DFT results

The recoil ejection of Cl from the surface of chlorinated monoclinic HfO2(-111), with 2.3 terminal Cl and 6.9 bridging Cl per nm² (kick along the outward normal to the Cl atom, which has 2 Cl-Hf bonds to the surface and lies 0.69 Å below the highest atom, 1.31 nm² cell at 0 K, one trajectory after a recoil of 6.276 eV) was studied in r2SCAN molecular dynamics, where its gain in potential energy (at 98.29 fs) equals 4.91 eV.

the gas-phase reaction Ta2Br10 → 2 TaBr5 was studied in r2SCAN+rVV10//PBE0-D3(BJ) (remark: not checked against measurements), where its dissociation enthalpy at 298 K equals 54.1 kJ/mol.

Zr-doped orthorhombic Pbcn HfO$_{2}$ with 25% of cation sites doped (relaxed lattice parameters and positions (zero stress), one Hf$_{24}$Zr$_{8}$O$_{64}$ SQS, no configurational averaging) was studied in LDA, where its shortest edge of the pseudocubic cell equals 4.907 Å, its middle edge of the pseudocubic cell equals 5.146 Å and its longest edge of the pseudocubic cell equals 5.631 Å.

Within B3LYP-D4/C-PCM, the aqueous cleavage of the Ga-N bond of Ga(OH)2(H2O)-NHGa(OH)2(H2O) (a cluster model of GaN) by H2O2 (keeping its O-O bond) (3 further explicit waters, etchant at 1 mol/L, a path on which the metal first binds the new group) (remark: this method missed its lab check; the metal has fewer neighbors than in many solids, so may react far more easily than its film; the metal may hold too few waters; ωB97M-V's barriers on metals are below measured ones; forms with a further bridge, which can be much lower, were left out) is found to have a Gibbs energy rise at 25 °C (between the two points that set ωB97M-V's barrier) of 78.7 kJ/mol.

Within ωB97M-V//ωB97X-D3(BJ), the gas-phase dissociation GeCp2⁺ (in loosely held pieces) → GeCp⁺ + Cp (remark: not checked against measurements) is found to have a dissociation energy at 0 K of 0.52 eV.

Within rev-vdW-DF2, decomposition of surface-bound cyclo[CH(SiCl$_{3}$)CHCHCHCH] to surface cyclopentadienyl and surface SiCl$_{3}$ on CoSi$_{2}$(110) terminated by both Co and Si (remark: this method missed its lab check) is found to have an activation barrier from the adsorbed reactant of 1.66 eV and an energy of the transition state relative to the gas-phase reactant of 0.10 eV.

the product complex of the gas-phase ligand exchange Ni(CH2CHCH2)Cp + AlH3 → NiH(CH2CHCH2) + AlH2Cp (S = 0) was studied in ωB97X-D3(BJ), where its entropy at 298 K and 1 bar relative to the separated reactants equals -139.1 J/(mol K), its Ni-Al distance (additional bond between the two reactants) equals 2.36 Å, its Ni-Al Mayer bond order (additional bond between the two reactants) equals 0.47, its Ni-H distance (additional bond between the two reactants) equals 1.54 Å, its Ni-H Mayer bond order (additional bond between the two reactants) equals 0.48 and its total Hirshfeld charge on the first reactant's atoms equals -0.03 e.

A magnesium interstitial defect in Si (ground-state configuration in each charge state) was studied in HSE06 (remark: unreliable, as a carrier is only weakly bound), where its slope of the formation energy with tensile biaxial strain in the (001) plane (charge 0) equals -78 meV/% and its slope of the formation energy with tensile strain under uniaxial stress along [110] (charge 0) equals -37 meV/%.

Within transition-state theory on rev-vdW-DF2//r2SCAN+rVV10, the reaction O-H* + MoO2Cl2 → O-MoO2Cl* + HCl at a full inhibitor layer of bis(dimethylamino)dimethylsilane (bound by SiMe2(NMe2)2 + H* → SiC4H12N* + C2H7N; 2.3 per nm²), less one molecule per cell, on hydroxylated m-ZrO$_{2}$($\bar{1}$11) with 4.5 bridging OH/nm² (1.33 nm² surface unit cell, gas-phase pressure of 10 Pa) (remark: not checked against measurements; with estimated vibrations) is found to have a Arrhenius activation energy of desorption of the gaseous product (400 °C) of 0.32 eV and a log10 of the rate constant of desorption of the gaseous product in s⁻¹ (400 °C) of 12.8.

The initial uptake of bis(ethylcyclopentadienyl)ruthenium after the inhibitor 3-hexyne (100 Pa; a layer with a one-molecule gap in each cell wherever it stays) on bare Ru(0001) versus amorphous Si3N4 with 4.3 NH2 and 4.3 NH per nm² (precursor at 10 Pa) was studied in transition-state theory on optB88-vdW//r2SCAN+rVV10 (no better than guessing on published processes) (remark: r2SCAN+rVV10 missed its lab check on sticking probabilities; first steps on ideal surfaces, not a film's selectivity; one patch of a glass that a learned potential made; the slab has a lower form; this approach missed its lab check on selectivity; uptake on Ru(0001) is rough; uptake on Si3N4 is rough), where its log10 of the uptake rate on Ru(0001) over that on Si3N4 (150 °C) equals 14.8, its log10 of the uptake rate on Ru(0001) over that on Si3N4 (250 °C) equals 12.0 and its log10 of the uptake rate on Ru(0001) over that on Si3N4 (350 °C) equals 10.0.

Within scalar-relativistic CCSD(T), an isolated neutral Si–Lu atom pair (lowest state found, E(AB) − E(A) − E(B)) (remark: not checked against measurements) is found to have an interaction energy (1.1 Å apart) of 76.20 eV, an interaction energy (1.2 Å apart) of 48.94 eV, an interaction energy (1.3 Å apart) of 31.60 eV, an interaction energy (1.4 Å apart) of 20.49 eV, an interaction energy (1.5 Å apart) of 13.25 eV and an interaction energy (1.6 Å apart) of 8.416 eV.

The reaction Mo(PhEt)2 → C16H19Mo* + H* (by C-H scission; Mo(PhEt)2 = bis(ethylbenzene)molybdenum) at a full inhibitor layer of butanal (bound by butanal → C4H7O* + ½ H2; 4.0 per nm²) on bare W(110) (1.48 nm² cell, gas at 10 Pa) was studied in transition-state theory on r2SCAN+rVV10 (remark: not checked against measurements; with estimated vibrations), where its Arrhenius activation energy of the reaction from the adsorbed state (250 °C) equals 1.77 eV, its log10 of the prefactor of the reaction from the adsorbed state in s⁻¹ (250 °C) equals 11.6, its log10 of the rate constant of the reaction from the adsorbed state in s⁻¹ (250 °C) equals -5.4, its log10 of the reverse rate constant in s⁻¹ (250 °C) equals 3.6 and its log10 of the reaction probability per collision (250 °C) equals -17.2.

Within B2GP-PLYP-D3(BJ)//ωB97X-D3(BJ), the gas-phase dissociation c-C4H6F2 → C4H6F (SMILES F[C]1CCC1) + F (parent molecule: 1,1-difluorocyclobutane) (remark: not checked against measurements) is found to have a bond dissociation energy at 0 K of 5.14 eV.

an adlayer of atomic O on Si-terminated TaSi2(10-12) (1.53 nm² cell) was studied in rev-vdW-DF2 (remark: not checked against measurements; the surface itself rearranges; may be far too high, as forms that rebuild the surface were set aside), where its mean formation energy per adsorbate (19.6 per nm², against O2(g)) equals -3.68 eV.

Within PBEsol, the Ca vacancy on Ca-terminated C15 Al2Ca(311) (ideal cut, lowest-energy termination) (remark: not checked against measurements; its lowest form is Al vacancy plus Al on Ca's site; this ideal face wouldn't be stable in equilibrium) is found to have an effective formation energy (against the bulk, stoichiometric crystal at 300 °C) of 0.97 eV.

An O atom (bonded to 1 In and 2 Ga at 1.82 to 2.09 Å) in amorphous indium gallium zinc oxide with an atomic ratio of In:Ga:Zn = 4:2:3 (quenched, defect-free, sample ID 5) was studied in HSE06 on r2SCAN geometries (remark: such values missed their lab check; a learned potential made the glass), where its quadrupole coupling C_Q of ¹⁷O equals 6.02 MHz.